DFT results

We ran DFT-HSE06 on an In-on-Ge substitution (3-fold site) in Ge₂N₄Zr in R3m, rhombohedral (substitution level 1/8) (remark: doubtful: it includes the strain energy of another functional's geometry) and found that its substitution energy is 1.7 eV.
We ran r2SCAN+rVV10 on a Sb-on-Ge substitution in CaGe₂P₂ in R3̄m, rhombohedral (substitution level 1/14) and found that its substitution energy is 0.9 eV.